Computed values

freestanding Hf$_{0.5}$Zr$_{0.5}$O$_{2}$ membrane with (011) faces and 8 cation layers, derived from the monoclinic P21/c polymorph, Hf and Zr in alternate planes, with 3 × (O replaced by NH) on each face per 38 Å² cell
functional: r2SCAN+rVV10
remark: not checked against measurements; sensitive to the arrangement of H
effective CN in cation plane 1, counted from the surface of higher vacuum energy: 5.3
effective CN in cation plane 2, counted from the surface of higher vacuum energy: 6.3
effective CN in cation plane 3, counted from the surface of higher vacuum energy: 6.7
effective CN in cation plane 4, counted from the surface of higher vacuum energy: 6.7
effective CN in cation plane 5, counted from the surface of higher vacuum energy: 6.7
effective CN in cation plane 6, counted from the surface of higher vacuum energy: 6.7

a free-standing (011) film of 8 cation layers cut from monoclinic (P21/c) ZrO2, with 1 HF taken up on each face per 38 Å² cell
functional: r2SCAN+rVV10
remark: not checked against measurements
effective co-ordination number of cation layer 1, counting inwards from each face and averaging the two: 5.8
effective co-ordination number of cation layer 2, counting inwards from each face and averaging the two: 6.7
effective co-ordination number of cation layer 3, counting inwards from each face and averaging the two: 6.8
effective co-ordination number of cation layer 4, counting inwards from each face and averaging the two: 6.7

a free-standing (001) film of 6 cation layers cut from anatase (I41/amd) TiO2, 2×2 cell, with 6 H2O taken up on each face per 57 Å² cell
functional: r2SCAN+rVV10
remark: not checked against measurements; some molecules are loosely bound and turn easily; sensitive to the arrangement of H
effective CN in cation plane 1, counted from the surface of higher vacuum energy: 5.6
effective CN in cation plane 2, counted from the surface of higher vacuum energy: 5.9
effective CN in cation plane 3, counted from the surface of higher vacuum energy: 6.0
effective CN in cation plane 4, counted from the surface of higher vacuum energy: 6.0
effective CN in cation plane 5, counted from the surface of higher vacuum energy: 5.9
effective CN in cation plane 6, counted from the surface of higher vacuum energy: 5.6

free-standing (110) film of 10 cation layers cut from zinc blende (F-43m) ZnO, indexed on a 4.5 × 4.5 × 4.5 Å cell, bare
functional: r2SCAN+rVV10
remark: not checked against measurements
effective co-ordination number of cation layer 1, counting inwards from each face and averaging the two: 2.9
effective co-ordination number of cation layer 2, counting inwards from each face and averaging the two: 4.0
effective co-ordination number of cation layer 3, counting inwards from each face and averaging the two: 4.0
effective co-ordination number of cation layer 4, counting inwards from each face and averaging the two: 4.0
effective co-ordination number of cation layer 5, counting inwards from each face and averaging the two: 4.0

slab model of the cubic HfO$_{2}$ (110) surface (Fm-3m, free-standing, 8 cation layers), with 2 H2O taken up on each face per 36 Å² cell
functional: r2SCAN+rVV10
remark: not checked against measurements; the film left that phase as it relaxed, and what it became depends on the search
effective co-ordination number of cation layer 1, counting inwards from each face and averaging the two: 6.4
effective co-ordination number of cation layer 2, counting inwards from each face and averaging the two: 6.7
effective co-ordination number of cation layer 3, counting inwards from each face and averaging the two: 6.8
effective co-ordination number of cation layer 4, counting inwards from each face and averaging the two: 6.8

a free-standing (100) film of 8 cation layers cut from rock salt (Fm-3m) AlN, bare
functional: r2SCAN+rVV10
remark: not checked against measurements
effective co-ordination number of cation layer 1, counting inwards from each face and averaging the two: 5.0
effective co-ordination number of cation layer 2, counting inwards from each face and averaging the two: 6.0
effective co-ordination number of cation layer 3, counting inwards from each face and averaging the two: 6.0
effective co-ordination number of cation layer 4, counting inwards from each face and averaging the two: 6.0

free-standing α-Al$_{2}$O$_{3}$(10-10) slab (corundum, R-3c) with 12 cation layers, indexed on a 4.8 × 4.8 × 13.0 Å cell, with 2 NH3 taken up on each face per 62 Å² cell
functional: r2SCAN+rVV10
remark: not checked against measurements
effective co-ordination number of cation layer 1, counting inwards from each face and averaging the two: 4.6
effective co-ordination number of cation layer 2, counting inwards from each face and averaging the two: 5.5
effective co-ordination number of cation layer 3, counting inwards from each face and averaging the two: 5.7
effective co-ordination number of cation layer 4, counting inwards from each face and averaging the two: 5.8
effective co-ordination number of cation layer 5, counting inwards from each face and averaging the two: 5.8
effective co-ordination number of cation layer 6, counting inwards from each face and averaging the two: 5.8

a free-standing (010) film of 10 cation layers cut from β (C2/m) Ga2O3, indexed on a 12.2 × 3.0 × 5.8 Å cell, with 2 H2O taken up on each face per 69 Å² cell
functional: r2SCAN+rVV10
remark: not checked against measurements
effective co-ordination number of cation layer 1, counting inwards from each face and averaging the two: 4.1
effective co-ordination number of cation layer 2, counting inwards from each face and averaging the two: 4.4
effective co-ordination number of cation layer 3, counting inwards from each face and averaging the two: 4.9
effective co-ordination number of cation layer 4, counting inwards from each face and averaging the two: 4.9
effective co-ordination number of cation layer 5, counting inwards from each face and averaging the two: 4.9